DFT results

* trigonal Te, Sb on a lattice site: HSE06 + a hydrogenic model with r2SCAN's band mass (remark: an unsure finite-size correction; spin-orbit coupling matters here, and is left out; this method missed its lab check) (0/-) CTL above the VBM 0.00 eV, (0/-) CTL below the CBM 0.72 eV
* tetragonal (P42/nmc) phase of Hf₀.₅Zr₀.₅O₂ doped with Sc on 6.25% of cation sites, with 1.56% of the O sites vacant for charge compensation, εxx = εyy = -2% referred to the polar phase's (001) plane, this phase's own lowest-energy orientation, one SQS realization, Hf₁₅Zr₁₅Sc₂O₆₃: LDA (remark: not checked against measurements) mean electronic dielectric constant 5.39